Within PET-MAD-S 1.6 (machine-learned potential), SnIrZrLi (#216) (remark: without LO-TO splitting) is found to have an ω_max(Γ) of 349 cm^-1.
AgCuCdSiTe4 (I-4) (+2% biaxial strain in the (110) plane, other dimensions held) was studied in DFT (PBEsol) (remark: without LO-TO splitting), where its ω_max(Γ) equals 327 cm^-1.
Within HSE06 hybrid DFT, SnScTe (#129) ((001) plane strained biaxially by +1%) (remark: without LO-TO splitting) is found to have an ω_max(Γ) of 200 cm^-1.
MoHf2Sb (#123) was studied in PET-OMat-S (machine-learned potential) (remark: without LO-TO splitting), where its ω_max(Γ) equals 186 cm^-1.
RbC (#189) was studied in DFT (PBEsol) (remark: without LO-TO splitting), where its ω_max(Γ) equals 1846 cm^-1.
LaFCl2 (#194) was studied in PBEsol+D3 (remark: without LO-TO splitting), where its ω_max(Γ) equals 353 cm^-1.
ordered In0.75Al0.25As (#115) was studied in DFT (PBEsol) (remark: without LO-TO splitting), where its ω_max(Γ) equals 339 cm^-1.
Within r2SCAN meta-GGA, ordered Ge0.1Si0.9 (#160) (remark: without LO-TO splitting) is found to have an ω_max(Γ) of 512 cm^-1.
Co2MnLa (#166) was studied in DFT (PBEsol) (remark: without LO-TO splitting), where its ω_max(Γ) equals 274 cm^-1.
RhNi3Zn4 (P4/mmm) was studied in DFT (PBEsol) (remark: without LO-TO splitting), where its ω_max(Γ) equals 277 cm^-1.
Within DFT (PBEsol), In4B2P3As3 (#156) (P = 4 GPa) (remark: without LO-TO splitting) is found to have an ω_max(Γ) of 739 cm^-1.
Within r2SCAN+D3(BJ), Cl3F (#36) (P = 6 GPa) (remark: without LO-TO splitting) is found to have an ω_max(Γ) of 504 cm^-1.